{"compound": "RhIn2", "space_group": "Fm-3m", "system": "(111) surface, 14.5 Å film", "method": "DFT-LDA", "remark": "doubtful", "density of states within about 0.2 eV of the Fermi level [states/eV per atom]": 0.606}